Computed values

Ti6O [P-31c]
functional: phonons alone in r2SCAN, at 300 K
electron λ_mfp (300 K, r2SCAN, any SOC correction applied): 3.0 nm
phonon-limited electrical resistivity at 300 K (r2SCAN, including any spin-orbit correction): 95.07 μΩ·cm

Zr2TiN2 [Immm]
functional: DFT-r2SCAN
magnetic moment per atom: 0.00 μ_B/atom

CaCu3Sn4O12 [Im-3], start: r²SCAN
functional: spin-polarised G0W0@r2SCAN
energy of the lowest unoccupied d state above the CBM (G0W0 from r2SCAN): 0.67 eV

InNbO3 [Fd-3m]
functional: DFT-HSE06
calculated density: 5.77 g cm⁻³
decomposition energy ΔE_d (compound minus competing phases): 87 meV atom⁻¹

PaVO5 [C2/c]
functional: r2SCAN+rVV10 with the gap of HSE06, with independent particles
365 nm k value of the film: 0.00
film n at 365 nm: 2.26

Ga2Si4O11 [P1]
functional: r2SCAN+rVV10
compression modulus: 50 GPa

ZnFeCrO4 [Imma]
functional: r2SCAN+U
volume: 10.5 Å³ per atom

BiSb3Te6 [R3m]
functional: HSE06+D3
volume: 30.8 Å³ per atom